PBEsol+SOC run on MgV4S8 (001) surface (No. 216), 4.9 Å slab finished: surface energy = 0.40 J m⁻²